GW (G0W0 from r2SCAN) run on Al2BN3 (Amm2, No. 38) finished: calculated energy gap = 4.25 eV
LDA run on Al5Fe6Mn, thin film exposing the (010) face, t_film ≈ 12 Å, surface ∥ parent {110}_cubic, outermost Al → Sn finished: workfunction = 4.18 eV
r2SCAN run on TiW2HfO8 (Cmm2, No. 35) finished: lattice parameter a = 6.822 Å, unit-cell parameter b = 6.854 Å, c-axis length = 5.858 Å
PET-OMat-S (machine-learned potential) run on SnGe2SiSe4S4 (P2) finished: atomic volume = 28.5 Å³/atom